Formula & Space group & Case & Method & Remark & Result & measured \\
\hline
ordered In0.75Al0.25P0.75Sb0.25 & Cm, monoclinic & neutral P-on-Al antisite, supercell size: 32 atoms, reference: pure elements & PBEsol & - & formation energy 2.07 eV & - \\
ScIrAl2 (001) & Cmcm, orthorhombic & 14.0 Å thick film & HSE06 & doubtful: it includes the strain energy of another functional's geometry & surface energy 1.72 J/m2 & - \\
TaNiSi & R-3m & Ge substituting for Si, 1 in 8 & HSE06 & doubtful: it includes the strain energy of another functional's geometry & energy of substitution 0.44 eV & - \\
Co4Ni3 & Immm & (100) surface, 4.9 Å film & vdW-DF-cx & - & magnetic moment per atom 1.29 μB/atom & - \\
V5GaGe2 & C2/c, monoclinic & - & SG4 & - & density of electronic states g(E) within roughly 0.4 eV on either side of the Fermi level 0.846 states/eV per atom & - \\
Cu6As2PS7 & P1 & close pair & r2SCAN & - & density of electronic states g(E) within roughly 0.4 eV on either side of the Fermi level 0.290 states/eV per atom & - \\
In2AlP3 & C222_1, orthorhombic & neutral In-on-Al antisite, supercell size: 24 atoms, reference: pure elements & PET-OMAD-S (machine-learned potential) & - & formation energy 0.81 eV & - \\
TiCo & Pnma, orthorhombic & neutral Ti vacancy defect, calculated in a cell of 32 atoms & HSE06 & - & density of electronic states g(E) within roughly 0.4 eV on either side of the Fermi level 0.562 states/eV per atom & - \\
Na2H4BO4Cl & P4/nmm, tetragonal & Se atom occupying a Cl lattice site, 1 in every 4 substituted & HSE06 & - & computed largest energy gap near the Fermi level 4.395 eV; computed E_gap (HOMO-LUMO) 0.925 eV; net μ_spin per cell 1 Bohr magnetons; maximum spin magnetic moment on a single atom 0.518 Bohr magnetons & - \\
Zn2GeSi2O8 & P-1 & neutral O vacancy (site 4 of 4), 26-atom cell, from the pure elements & WC & doubtful: it includes the strain energy of another functional's geometry & formation energy 3.44 eV & - \\
Ag2CuAl2 & R3m, rhombohedral & Pd atom occupying a Cu lattice site, 1 in every 7 substituted & r2SCAN & - & density of electronic states g(E) within roughly 0.4 eV on either side of the Fermi level 0.290 states/eV per atom & - \\
CsAlSe2 & Ama2 & - & PBEsol & without LO-TO splitting & highest optical phonon frequency at Γ 438 1/cm & - \\
BaCa2Mg2Sn2 & R-3m & Zn substituting for Mg, 1 in 8 & HSE06 & - & energy of substitution -0.01 eV & - \\
Mo2Co3RhCu2 & C222, orthorhombic & - & r2SCAN & - & density of electronic states g(E) within roughly 0.4 eV on either side of the Fermi level 0.667 states/eV per atom; Hill shear modulus 103.4 GPa; Young's modulus E in the Hill approximation 273.8 GPa; MoRh2Cu–MoCo2Cu mixing energy (I4/mmm endmembers as reference) 21.32 meV atom⁻¹; νH 0.324; longitudinal sound speed in the polycrystalline material 6.229 km/s & - \\
Sn5Ge3O8 & Pmm2 & sheet, 1 layer & GW (G0W0@r2SCAN) & - & computed electronic band gap 2.47 eV & - \\
MoIr2Co & I4/mmm, tetragonal & - & mBEEF & - & computed electronic band gap 0.00 eV & - \\
ordered YAgSe0.25S0.75Te & Pm, monoclinic & - & r2SCAN+D3(BJ) & - & atomic volume 25.7 Å3/atom & - \\
Cs2GeSeTe (010) & P2_1/m, monoclinic & 8.8 Å thick film & HSE06 & - & ionization potential 3.46 eV & - \\
In2Sb4Se4Te5 & Cm & - & r2SCAN+D3(BJ) & - & a-axis lattice constant 20.04 Å; unit cell dimension b 4.155 Å; cell parameter along the c axis 13.87 Å; density 6.175 g/cm3; mean nearest-neighbour (NN) spacing 2.870 Å; angle β between the conventional lattice vectors a and c 128.9 ° & - \\
Ti (11-20) & R-3m, rhombohedral & 5.8 Å thick film & HSE06 & doubtful: it includes the strain energy of another functional's geometry & surface energy 2.01 J/m2 & Ti (phase not stated): mean surface energy 1.7 J/m² (high temperature, printed temperature unit doubtful) \\
ordered Y3Sc0.5Ga0.5N4 & R-3m, rhombohedral & neutral Y vacancy defect (site 3 of 3), supercell size: 48 atoms, reference: pure elements & PBEsol & - & formation energy 9.01 eV & - \\
SrMoN3 & P1, triclinic & vanadium atom occupying a Mo lattice site (site 1 of 2), 1 in every 6 substituted & TASK & - & net μ_spin per cell 1 Bohr magnetons; maximum spin magnetic moment on a single atom 0.312 Bohr magnetons & - \\
Sr2CaO3 & P-3m1 & Rb substituting for Sr, 1 in 8 & r2SCAN & - & energy of substitution 5.19 eV & - \\
IrPTe & P213 & (001) surface, 6.0 Å film & HSE06 & - & computed electronic band gap 0.97 eV & - \\